Simulation summary

clean (10-10) surface of GaN, surface N atom (bonded to 3 Ga, and to Al of the adsorbate; level with the adsorbate-free surface's top heavy atom; one of 2 alike) beside intact adsorbed AlCl3, at a coverage of 1.01/nm²
functional: HSE06 ΔSCF on r²SCAN+rVV10 geometries
remark: its lab check passed, but had no case like this; at best metastable, as a reacted form is lower
core-level N 1s binding energy (from the vacuum level of the adsorbate-free surface, calibrated to one measured line): 401.82 eV
core-level N 1s binding-energy shift (relative to the substrate's own line): 0.04 eV